compound  symmetry  system  functional  remark  ω_max(Γ) [cm⁻¹]
Hf2CrN3  Immm  -  DFT-HSE06  without LO-TO splitting  663
Ta3Mo4  R-3m  -  EAM (force field)  without LO-TO splitting  233
trigonal F6LiPtRb  P312, no. 149  -  SevenNet-0 (machine-learned potential)  without LO-TO splitting  562
hexagonal Rh3Ta  P63/mmc, no. 194  lattice fixed to that of WRh3  DFT-PBEsol  without LO-TO splitting  276
trigonal Se4Sn3Te2  P-3m1, no. 164  under uniaxial strain of +0.8% in the [11-20] direction  rVV10  doubtful: it relaxed to a cell whose proportions differ from the given one's by over 8%; without LO-TO splitting  203
rhombohedral Ti2W3  R-3m, no. 166  (0001)-plane biaxial strain: +2%  MACE-MPA-0 (machine-learned potential)  without LO-TO splitting  264
Ti2ZrVGe2  P-4m2  -1.5% biaxial strain in the (001) plane  DFT-PBEsol  without LO-TO splitting  331
tetragonal FeNiPt  I4mm, no. 107  (110)-plane biaxial strain: +1.6%  DFT-PBEsol  without LO-TO splitting  277
Sc2B2O4SeS  Cm  -  SevenNet-0 (machine-learned potential)  without LO-TO splitting  1459
tetragonal Mg2N4SiSn  I-42m, no. 121  external pressure of 2 GPa  DFT-r2SCAN  without LO-TO splitting  792
Y6AlSn  P4/mmm  -  DFT-PBEsol  without LO-TO splitting  197
rhombohedral CdMg3Se3Te  R3m, no. 160  -  DFT-r2SCAN  without LO-TO splitting  297
tetragonal ordered Sn0.1Ge0.3Si0.6  I-4m2, no. 119  -  DFT-PBEsol  without LO-TO splitting  466
Cd2SnGeP4  I-4  +2.4% biaxial strain in the (100) plane  MACE-MPA-0+D3(BJ) (machine-learned potential)  without LO-TO splitting  331
monoclinic BaC2N2Se2  C2/c, no. 15  -  DFT-PBEsol  without LO-TO splitting  2036
trigonal GaP4Sb3  P3m1, no. 156  -  DFT-r2SCAN  without LO-TO splitting  420
tetragonal MgPd3Ti2  P4/mmm, no. 123  -  EAM (force field)  doubtful: it relaxed to a cell whose proportions differ from the given one's by over 8%; without LO-TO splitting  260
trigonal Al6PSb5  P3m1, no. 156  -  DFT-PBEsol  without LO-TO splitting  413
tetragonal Pd2SbSiSr  I4mm, no. 107  -  DFT-PBEsol  without LO-TO splitting  285
tetragonal B2CSe  I-42d, no. 122  -  DFT-r2SCAN  without LO-TO splitting  965
InGa3As4  I-42m  at 1.5 GPa  DFT-HSE06  without LO-TO splitting  276
monoclinic MoSe4Zn  P2/c, no. 13  -  DFT-PBEsol  without LO-TO splitting  271
orthorhombic Au3PS4  Pmn21, no. 31  -  MACE-MPA-0 (machine-learned potential)  doubtful: it relaxed to a cell whose proportions differ from the given one's by over 8%; without LO-TO splitting  506
tetragonal CdMg2Te4Zn  I-4, no. 82  -  DFT-r2SCAN  without LO-TO splitting  262